compound, system, functional, remark, result
a free-standing (-101) film of 8 cation layers cut from monoclinic (P21/c) HfO2, with 3 NH3 taken up on each face per 35 Å² cell, PBEsol on r2SCAN+rVV10 geometries, not checked against measurements, "surface energy γ (mean of both faces, relative to the crystal and free NH3 at 0 K) 0.2 J m⁻²; E_rel w.r.t. monoclinic P21/c bulk and NH₃(g) at 0 K 58.8 meV per cation; adsorption energy per NH₃ relative to the bare film (negative if favorable) -0.923 eV"
M-phase (P21/c) Hf₀.₅Zr₀.₅O₂ (-111) film with 5 layers of metal ions and vacuum on both sides, "Hf and Zr in alternate planes, with 1 HCl taken up on each face per 44 Å² cell", r2SCAN+rVV10, not checked against measurements, "surface energy γ (mean of both faces, relative to the crystal and free HCl at 0 K) 0.6 J m⁻²; E_rel w.r.t. monoclinic P21/c bulk and HCl(g) at 0 K 172.8 meV per cation; adsorption energy per HCl relative to the bare film (negative if favorable) -2.193 eV"